Computed values

When CsSnICl₂ (P2₁/m) is calculated with r2SCAN+rVV10, the electrons per atom (filled shells, Cs 5p) is 6.0, the band centre from the valence band top (filled shells, Cs 5p) is -7.25 eV, the electrons per atom (filled shells, Sn 5s) is 1.8, the band centre from the valence band top (filled shells, Sn 5s) is -5.00 eV, the electrons per atom (filled shells, Sn 5p) is 1.6 and the electrons per atom (filled shells, I 5p) is 5.4. We ran r2SCAN on the Ti-Fe-Al compound Ti₄Fe₅Al (P4/mmm) and found that its shear modulus is 117 GPa, its Young's modulus is 295 GPa, its Poisson ratio is 0.26, its density is 6.65 g/cm³, its hydrostatic bulk modulus is 205 GPa and its universal anisotropy index is 0.28. When Ba2CaLa (P4mm) is calculated with r2SCAN, the plasma frequency is 1.14 eV, the rms Fermi velocity is 2.82 ×10⁵ m/s, the resistivity times mean free path is 112 ×10⁻¹⁶ Ω m², the lowest plasma frequency is 1.14 eV, the highest plasma frequency is 1.15 eV and the resistivity times mean free path along best axis is 108 ×10⁻¹⁶ Ω m². We ran r2SCAN on the Y-Mg-Au compound Y₄Mg₃Au (P4/mmm) and found that its mean Bader charge (Y) is 1.19 e, its mean Bader charge (Mg) is -0.85 e and its mean Bader charge (Au) is -2.23 e. When the Ba-Pt-Ag compound Ba₃PtAg₂ (P2/m) is calculated with r2SCAN, the volume is 36.0 Å³/atom. We ran HSE06 on C₆H₂₆As₂Mn₃N₈S₆ (P1̄) and found that its computed band gap is 2.95 eV. When the Zr-Pd-Ga compound Zr₆PdGa (Pm3̄) is calculated with r2SCAN, the reflectance (450 nm) is 60 %, the reflectance (550 nm) is 68 %, the reflectance (633 nm) is 74 % and the reflectance (650 nm) is 74 %. We ran r2SCAN on K3VO4 (I-42m) and found that its mean Bader charge (K) is 0.85 e, its mean Bader charge (V) is 2.23 e and its mean Bader charge (O) is -1.20 e. When B₂H₆ (P2₁/c) is calculated with HSE06, the computed least direct gap is 6.93 eV and the computed band gap with spin-orbit coupling is 6.80 eV. We ran r2SCAN+U on Ca₂Mn(BO₃)₂ (C2/m) and found that its electron mass (at 11° from c) is 0.61 m_e, its electron mass (at 11° from the normal to the bc plane) is 0.91 m_e and its electron mass (along b) is 1.1 m_e. We ran r2SCAN+U+rVV10 on K₄MnRu₄(CO₃)₈·8H₂O (P1̄) and found that its effective density of valence states at 300 K is 9.6e+20 per cm³, its distance to the next valence band of its spin is 0.01 eV and its distance to the valence top of the other spin is 0.25 eV. When the Ca-Mg-Pd compound Ca₂MgPd₂ (C2/c) is calculated with r2SCAN, the interband ε2 (3 eV) is 6.1 and the interband ε2 (5 eV) is 3.6.